| Formula | Space group | Functional | Heat of formation [eV atom⁻¹] | expt. |
|---|---|---|---|---|
| ZrPd6Au5 | Cmmm | r2SCAN | -0.38 | - |
| NaTa(AsO4)2 | C2/m | r2SCAN | -1.94 | - |
| Ba2Ga6O11 | Pnnm | r2SCAN | -2.37 | - |
| TaRuGe | Ima2 | r2SCAN | -0.41 | - |
| Hg2Ta2F11 | C2/c | r2SCAN | -3.00 | - |
| AuNpN | P4/nmm | r2SCAN | -1.14 | - |
| Ca3ZnP | Pnma | r2SCAN+rVV10 | -0.71 | - |
| Ca3GaSn3 | C2/m | r2SCAN | -0.64 | - |
| BaMgMnS3 | Cmcm | r2SCAN | -1.72 | - |
| Na5BaCl7 | Cmcm | r2SCAN+rVV10 | -2.33 | - |
| C18H18O4S2 | C2 | r2SCAN+rVV10 | -0.20 | - |
| Ta6NiRu5 | Immm | r2SCAN | -0.31 | - |
| Ta2As | Pnnm | r2SCAN | -0.47 | - |
| BaLaMgRuO6 | I-4 | r2SCAN | -2.65 | - |
| KCdPuBr6 | P-31c | r2SCAN+rVV10 | -1.62 | - |
| Nb2Pd9Cu | P4/mmm | r2SCAN | -0.34 | - |
| Sc8NSe4S3 | R-3m | r2SCAN | -1.94 | - |
| SnGeAs2 | Ima2 | r2SCAN | 0.03 | - |
| ordered ScIn0.2Al0.8 | P4/mmm | r2SCAN | -0.47 | - |
| (NH4)2PtCl6 | Fm-3m | r2SCAN+rVV10 | -0.75 | formation enthalpy = -992 kJ/mol (298 K) |
| Ca5B3N6 | Im-3m | r2SCAN | -1.27 | - |
| MgCo4(P2O7)4 | P1 | r2SCAN+U | -2.03 | - |
| TaNi4Pd | F-43m | r2SCAN | -0.31 | - |
| Sr3(AsO4)2 | P2_1/c | r2SCAN | -2.45 | Sr3(AsO4)2 (R-3m): formation enthalpy = -800.7 kcal/mol (single crystal, 298 K) |